Calculated properties

When Cs2TiPo3O12 in R-3m is calculated with DFT-r2SCAN, the ΔE_hull is 62 meV per atom, the cohesive energy per atom is 3.96 eV per atom, the mass density is 6.34 g/cm3 and the DFT+SOC formation energy is -1.249 eV per atom.

We ran r2SCAN+rVV10 shifted to the HSE06 gap on CeBr8 in C2/c and found that its 589 nm refractive index along an indicatrix axis inclined at 9° to a is 2.08, its n(589 nm) nearly ⊥ ab is 2.61 and its index of refraction along b at a wavelength of 589 nm is 2.66.

When LaRh2As2 in I4/mmm is calculated with DFT-r2SCAN, the formation energy is -0.99 eV per atom.

When Hf2CuAl3 in R-3m is calculated with DFT-r2SCAN, the average Bader charge of Hf is 1.01 e, the average Bader charge of Cu is -1.77 e and the average Bader charge of Al is -0.09 e.